aqueous Si(OSiH₃)₃-OSiH₃ + HF reaction (Si–O cleavage, SiO₂ cluster model), 3 additional explicit water molecules, 1 M etchant, associative mechanism / r2SCAN-D4/SMD//B3LYP-D4 (remark: this method missed its lab check) / Gibbs energy barrier at 25 °C (largest rise from the reactants or any minimum reached first) 60.2 kJ/mol / log10 of the Eyring rate per bond in s⁻¹ (25 °C, 1 mol/L of etchant) 2.3
Si(OH)₃–OSiH₃ + H2O (aqueous Si–O cleavage, SiO₂ cluster model), 1 further explicit water, in pure water, an alternative to the lowest path found, associative path / DLPNO-CCSD(T)/CBS//B3LYP-D4 plus ωB97M-V/SMD solvation (remark: this method missed its lab check) / Gibbs energy barrier at 25 °C (largest rise from the reactants or any minimum reached first) 127.0 kJ/mol